DFT results

HSE06 on r2SCAN geometries run on amorphous Ga-Zn oxide (Ga:Zn = 1:5), Zn atom (bonded to 4 O; 1.96 Å from the defect) at an O vacancy (charge +2; the missing O was bonded to 4 Zn; nearest metals Zn at 2.0 Å, Zn at 2.2 Å, Zn at 2.6 Å, Zn at 2.9 Å and Zn at 3.3 Å) (remark: such values missed their lab check; a learned potential made the glass) finished: ⁶⁷Zn quadrupolar coupling constant C_Q = -15.0 MHz
HSE06 on r2SCAN geometries run on amorphous mixed oxide of indium, gallium and zinc in the atomic proportions 5:1:6, Zn atom (bonded to 5 O; to 6 O without the defect; 2.72 Å from the defect) at an O vacancy (charge 0; the missing O was bonded to 2 In and 2 Zn; nearest metals In at 1.6 Å, In at 1.9 Å, Zn at 2.3 Å, Zn at 2.7 Å and Zn at 2.9 Å) (remark: such values missed their lab check; a learned potential made the glass) finished: ⁶⁷Zn quadrupolar coupling constant C_Q = -22.2 MHz